Computed values

Task: estimate the DD-PBE0 result for an O2 molecule at an interstitial site in amorphous InGaZnO with an In:Ga:Zn ratio of 1:1:2 (next to a void, where at charge 0 it settles as molecular O2 in the triplet state, both O atoms lacking bonds to metal cations) (remark: a learned potential made the glass; not checked against measurements, and a related check on crystals missed; one site in one model; includes a lasting rearrangement of the glass).
Answer: effective Hubbard correlation energy U of the defect -0.39 eV

Task: estimate the DD-PBE0 result for interstitial O in a non-crystalline In-Ga-Zn mixed oxide (In:Ga:Zn = 3:2:1 by moles of metal) (site forming a peroxide in charge state 0, one O bonded to Ga (1.86 Å) and In (2.18 Å), the other to Ga (2.16 Å) and In (2.17 Å)) (remark: a learned potential made the glass; not checked against measurements, and a related check on crystals missed; a single hole may be bound too weakly; one site in one model; includes a lasting rearrangement of the glass).
Answer: effective Hubbard correlation energy U of the defect -0.80 eV

Task: estimate the HISS result for the interstitial O2 molecule in InGaZnO4 (amorphous, low density, 4.75 g/cm³) (next to a void, where at charge 0 it settles as molecular O2 in the triplet state, both O atoms lacking bonds to metal cations) (remark: a learned potential made the glass; not checked against measurements, and a related check on crystals missed; one site in one model; includes a lasting rearrangement of the glass).
Answer: effective Hubbard correlation energy U of the defect 0.60 eV

Q: What does DFT-r2SCAN give for self-trapped holes (peroxide, charge state +2) in amorphous In-Zn-O (In:Zn = 1:3) (on atoms within a few Å of an O site at the top of the valence band, originally bonded to Zn at 1.96 Å, Zn at 2.03 Å, In at 2.17 Å, In at 2.18 Å) (remark: a learned potential made the glass; not checked against measurements, and a related check on crystals missed; a single hole may be bound too weakly; one site in one model; a lower form of another sort isn't counted; the holes would rather be in the valence band)?
A: The effective Hubbard correlation energy U of the defect is -0.43 eV.

Task: estimate the DFT-r2SCAN result for interstitial O in a non-crystalline In-Ga-Zn mixed oxide (In:Ga:Zn = 2:3:1 by moles of metal) (site forming a peroxide in charge state 0, one O bonded to Ga (1.89 Å) and In (2.37 Å), the other to Ga (1.94 Å) and In (2.20 Å)) (remark: a learned potential made the glass; not checked against measurements, and a related check on crystals missed; a single hole may be bound too weakly; one site in one model).
Answer: effective Hubbard correlation energy U of the defect -0.48 eV

Task: estimate the DFT-r2SCAN result for an O vacancy near the interface of amorphous SiO2 on amorphous InGaZnO4 (4.2 Å into the amorphous InGaZnO4 from interface 1, at a site bonded to 1 Ga + 2 In) (remark: one site in one model; a nearby site is lower; a lower state of another sort isn't counted; not converged with the cell's size; a lower structure may be missing; the same calculation in HSE06 missed its lab check).
Answer: U_eff (q = +1) -0.45 eV

Task: estimate the HISS result for an interstitial O2 molecule in amorphous In-Zn oxide (In:Zn = 2:1) (mean over sites beside voids) (remark: a learned potential made the glass; not checked against measurements, and a related check on crystals missed).
Answer: effective Hubbard correlation energy U of the defect 0.47 eV

Task: estimate the DFT-HSE06 result for a near-interface Si dangling bond backed by three Si, SiO2 on Si(001), model 3 (located in Si, interface 2 at a distance of 0.9 Å) (remark: one site in one model; this method failed its lab check).
Answer: U_eff (q = 0) 1.06 eV

Task: estimate the TASK result for an O vacancy near the interface of SiO2 on the ±c polar faces of 4H-SiC (5.3 Å inside the a-SiO2 layer, measured from interface 2 with the C-face (000-1) of 4H-SiC, site bonded to 2 Si atoms) (remark: one site in one model; the same calculation in HSE06 missed its lab check).
Answer: U_eff (q = +1) -1.84 eV

Q: What does DFT-r2SCAN give for interstitial O2 in amorphous In-Zn-O (In:Zn = 1:1) (next to a void, where at charge 0 it settles as molecular O2 in the triplet state, both O atoms lacking bonds to metal cations) (remark: a learned potential made the glass; not checked against measurements, and a related check on crystals missed; one site in one model)?
A: The effective Hubbard correlation energy U of the defect is -0.11 eV.

Q: What does DFT-HSE06 give for the self-trapped-hole peroxide state (q = +2) in a-In-Ga-Zn-O with In:Ga:Zn = 1:3:2 (on atoms within a few Å of an O site at the top of the valence band, originally bonded to Zn at 1.93 Å, Zn at 2.07 Å, In at 2.09 Å, Zn at 2.14 Å) (remark: a learned potential made the glass; not checked against measurements, and a related check on crystals missed; a single hole may be bound too weakly; one site in one model)?
A: The effective Hubbard correlation energy U of the defect is -0.71 eV.

Q: What does DFT-r2SCAN give for nitrogen substituting for oxygen in amorphous gallium zinc oxide with Ga:Zn = 1:5 (threefold O site in the pristine host, with Ga at 1.81 Å and Zn at 1.86 and 1.92 Å) (remark: a learned potential made the glass; not checked against measurements, and a related check on crystals missed; a single hole may be bound too weakly; one site in one model; includes a lasting rearrangement of the glass)?
A: The effective Hubbard correlation energy U of the defect is 0.04 eV.

Q: What does HISS give for V_O near the a-Al2O3/β-Ga2O3(-201) interface (6.0 Å into the β-Ga2O3 from interface 2, at a site bonded to 4 Ga) (remark: one site in one model; the same calculation in HSE06 missed its lab check)?
A: The U_eff (q = +1) is -1.38 eV.

Task: estimate the HSE06 (relaxed in HSE06) result for nitrogen substituting for oxygen in amorphous gallium zinc oxide with Ga:Zn = 5:1 (at an O site with original Ga–O bond lengths of 1.85, 1.85 and 1.89 Å) (remark: a learned potential made the glass; not checked against measurements, and a related check on crystals missed; one site in one model).
Answer: effective Hubbard correlation energy U of the defect -1.16 eV

Q: What does TASK give for As on Ga's site near the interface of Al2O3 on As-terminated In0.5Ga0.5As(001) (8.4 Å into the In0.5Ga0.5As from interface 2, the lower As-terminated (001) face of In0.5Ga0.5As against Al2O3, at a site bonded to 4 As) (remark: one site in one model; the same calculation in HSE06 missed its lab check)?
A: The U_eff (q = +1) is 0.32 eV.

Q: What does DD-PBE0 give for interstitial O in a non-crystalline In-Ga-Zn mixed oxide (In:Ga:Zn = 4:1:1 by moles of metal) (site optimized at q = 0 to a peroxide unit, with In neighbors 2.10 and 2.37 Å from one O and 2.23 and 2.28 Å from the other) (remark: a learned potential made the glass; not checked against measurements, and a related check on crystals missed; a single hole may be bound too weakly; one site in one model; a lower form of another sort isn't counted)?
A: The effective Hubbard correlation energy U of the defect is -1.11 eV.

Q: What does HISS give for a near-interface Si dangling bond with two Si neighbours and one O neighbour in La:HfO2/SiO2/Si(001) (interface 4 (lower Si(001) face in contact with SiO2), 0.4 Å into the Si) (remark: one site in one model; the same calculation in HSE06 failed its lab check)?
A: The U_eff (q = 0) is 1.13 eV.

Task: estimate the DFT-r2SCAN result for an interstitially incorporated O2 molecule in amorphous-phase Ga2O3 (next to a void, where at charge 0 it settles as molecular O2 in the triplet state, both O atoms lacking bonds to metal cations) (remark: a learned potential made the glass; not checked against measurements, and a related check on crystals missed; one site in one model).
Answer: effective Hubbard correlation energy U of the defect 0.32 eV

Task: estimate the DD-PBE0 result for self-trapped holes (a peroxide at charge +2) in amorphous Ga-Zn oxide (Ga:Zn = 2:1) (on atoms within a few Å of an O site at the top of the valence band, originally bonded to Zn at 1.81 Å, Zn at 1.84 Å, Zn at 1.91 Å) (remark: a learned potential made the glass; not checked against measurements, and a related check on crystals missed; a single hole may be bound too weakly; one site in one model).
Answer: effective Hubbard correlation energy U of the defect -0.94 eV

Task: estimate the HISS result for N vacancy close to the GaN(0001)/Al2O3 interface (in GaN, 1.5 Å from interface 1 (GaN (0001), Ga face, against Al2O3), 4 Ga neighbours) (remark: one site in one model; the defect moves or rebonds away from this site; includes a wider rearrangement of the stack; not converged with the cell's size; the same calculation in HSE06 missed its lab check).
Answer: U_eff (q = +2) -1.35 eV

Q: What does HISS give for an O2 molecule at an interstitial site in amorphous InGaZnO with an In:Ga:Zn ratio of 1:3:6 (next to a void, where at charge 0 it settles as molecular O2 in the triplet state, both O atoms lacking bonds to metal cations) (remark: a learned potential made the glass; not checked against measurements, and a related check on crystals missed; one site in one model)?
A: The effective Hubbard correlation energy U of the defect is -0.31 eV.

Q: What does DFT-HSE06 give for H interstitial near the amorphous Al2O3/amorphous SiO2 interface (distance to interface 2 = 1.5 Å, in a-SiO2, CN(O) = 1 at q = +1, CN(Al) = 1 at q = -1) (remark: one site in one model; its depth differs with its charge; this method missed its lab check)?
A: The U_eff (q = 0) is -3.90 eV.

Task: estimate the DFT-r2SCAN result for N-vacancy defect near the interface between Si4O5N2 and Si(001) (interface 1, depth 2.1 Å into a-Si4O5N2, 3 silicon neighbors) (remark: one site in one model; the defect moves or rebonds away from this site; includes a wider rearrangement of the stack; not converged with the cell's size; the same calculation in HSE06 missed its lab check).
Answer: U_eff (q = 0) 0.27 eV

Q: What does HSE06 (relaxed in HSE06) give for N_O in amorphous In-Ga-Zn-O (In:Ga:Zn = 3:1:1) (O site, d(O–Zn) = 1.96, 2.06, 2.14 Å and d(O–In) = 2.08 Å in the defect-free cell) (remark: a learned potential made the glass; not checked against measurements, and a related check on crystals missed; one site in one model)?
A: The effective Hubbard correlation energy U of the defect is 0.37 eV.